At the r2SCAN+rVV10//rev-vdW-DF2 level, the surface dissociation step TiHCl* + * → TiH* + Cl* on N/Ti-terminated TiN(100) (remark: the same calculation in rev-vdW-DF2 missed its lab check) shows an activation barrier from the adsorbed reactant of 1.65 eV.

According to r2SCAN+rVV10, vacancy-compensated Mg-doped HfO₂ (monoclinic, P21/c) with 3.12% Mg on cation sites and 1.56% vacancies on O sites (epitaxially strained to the (001) plane of the polar phase at +2% biaxial strain, in its own lowest-energy orientation, single Hf₃₁MgO₆₃ SQS) has a volume per cation site of 34.35 Å³ and a mean in-plane stress (positive if tensile) of -0.1 GPa.